compound  symmetry  case  theory  remark  result
BaCa4Se5  C2/m  CB electrons  r²SCAN with spin–orbit coupling  -  Seebeck coefficient at 300 K (doping 1e+18 per cm³) -490 μV/K; Seebeck coefficient at 300 K (doping 1e+19 per cm³) -297 μV/K; Seebeck coefficient at 300 K (doping 1e+20 per cm³) -126 μV/K; Seebeck coefficient at 300 K (doping 1e+21 per cm³) -31 μV/K
PtSi3As2  P1  CB electrons  HSE06 with spin–orbit coupling  -  Seebeck coefficient at 900 K (doping 1e+18 per cm³) -426 μV/K; Seebeck coefficient at 900 K (doping 1e+19 per cm³) -400 μV/K; Seebeck coefficient at 900 K (doping 1e+20 per cm³) -226 μV/K; Seebeck coefficient at 900 K (doping 1e+21 per cm³) -78 μV/K
TiAs2O7  C2/c  at 300 K  DFT-r2SCAN  -  lattice thermal conductivity within one 100 nm grain (a) 4.9 W/(m K); lattice thermal conductivity within one 100 nm grain (b) 3.7 W/(m K); lattice thermal conductivity within one 100 nm grain (c) 5.1 W/(m K)
hexagonal YPO4  -  at 300 K  DFT-r2SCAN  -  lattice thermal conductivity within one 100 nm grain (a) 2.5 W/(m K); lattice thermal conductivity within one 100 nm grain (b) 2.5 W/(m K); lattice thermal conductivity within one 100 nm grain (c) 4.0 W/(m K)
Gd4Al4O11  Pm  -  r²SCAN and PBEsol  -  elastic constant (C44) 138 GPa; elastic constant (C55) 95.4 GPa; elastic constant (C66) 133 GPa; elastic constant (C15) -4.6 GPa; elastic constant (C25) -3.7 GPa; elastic constant (C35) -0.2 GPa
TmCu2Ge2  I4/mmm  -  DFT-r2SCAN  -  phonon energy below which half of the resistivity at 77 K lies 10 meV
MnZr(BO3)2  R-3  at 300 K  r²SCAN+U  -  median free path (heat carriers) 22 nm; median speed (heat carriers) 3.4 km/s; median lifetime (heat carriers) 5.5 ps
α-quartz-type GaAsO4  P3_121  at 300 K  DFT-r2SCAN  -  lattice thermal conductivity 4.0 W/(m K); isotopically pure lattice thermal conductivity 4.0 W/(m K); lattice thermal conductivity in 100 nm grains 2.9 W/(m K); lattice thermal diffusivity 1.9 mm²/s; isochoric heat capacity 2.13 MJ/(m³ K); heat capacity weighted anharmonic linewidth percent of frequency 2.2
SnS2  Fd-3m  -  r²SCAN with spin–orbit coupling  -  undoped carriers of each sign (900 K) 3.3e+16 per cm³
PbO2  Pnma  free holes  r²SCAN with spin–orbit coupling  The undoped crystal's own electrons and holes change the coefficient by 10 μV/K or more up to 10²¹ per cm³ at 300 K, up to 10²¹ at 600 K and up to 10²¹ at 900 K, and the second set's often at heavier doping and lower temperature too. Those values, of which some even have their sign reversed, hang on the overlap, and on giving electrons and holes the same relaxation time. r2SCAN can close a real gap. HSE06 gives these bands a gap of 0.50 eV  Seebeck coefficient at 900 K (doping 1e+18 per cm³) -59 μV/K; Seebeck coefficient at 900 K (doping 1e+19 per cm³) -58 μV/K; Seebeck coefficient at 900 K (doping 1e+20 per cm³) -46 μV/K; Seebeck coefficient at 900 K (doping 1e+21 per cm³) 100 μV/K
CaZnSn  P6_3/mmc  -  r²SCAN with spin–orbit coupling  The undoped crystal's own electrons and holes change the coefficient by 10 μV/K or more up to 10²⁰ per cm³ at 300 K, up to 10²⁰ at 600 K and up to 10²⁰ at 900 K, and the second set's often at heavier doping and lower temperature too. Those values, of which some even have their sign reversed, hang on the overlap, and on giving electrons and holes the same relaxation time. r2SCAN can close a real gap. HSE06 gives these bands no gap  undoped conductivity over relaxation time (a, 300 K) 64 ×10¹⁸ per Ω m s; undoped conductivity over relaxation time (a, 600 K) 65 ×10¹⁸ per Ω m s; undoped conductivity over relaxation time (a, 900 K) 69 ×10¹⁸ per Ω m s; undoped conductivity over relaxation time (c, 300 K) 12 ×10¹⁸ per Ω m s; undoped conductivity over relaxation time (c, 600 K) 16 ×10¹⁸ per Ω m s; undoped conductivity over relaxation time (c, 900 K) 23 ×10¹⁸ per Ω m s
C6H16Cl2N2O3  P2_1  -  r²SCAN+rVV10 and r²SCAN  -  elastic constant (C46) 1.3 GPa
Ba4La2RuSbO12  C2/m  -  DFT-r2SCAN  -  rms displacement along one axis at 0 K (Ba) 0.040 Å; rms displacement along one axis at 0 K (La) 0.031 Å; rms displacement along one axis at 0 K (Ru) 0.030 Å; rms displacement along one axis at 0 K (Sb) 0.028 Å; rms displacement along one axis at 0 K (O) 0.066 Å
TiCu2P  I4_1/amd  -  DFT-r2SCAN  -  phonon energy below which half of the resistivity at 77 K lies 19 meV
KMg(NH)(NH2)  Pnma  -  DFT-r2SCAN  -  rms displacement along one axis at 0 K (K) 0.069 Å; rms displacement along one axis at 0 K (Mg) 0.056 Å; rms displacement along one axis at 0 K (N) 0.073 Å; rms displacement along one axis at 0 K (H) 0.165 Å
Cu3PSe2S2  Pmn2_1  at 300 K  DFT-r2SCAN  -  frequency below which heat is carried in 100 nm grains (50%) 42 cm-1; frequency below which heat is carried in 100 nm grains (90%) 86 cm-1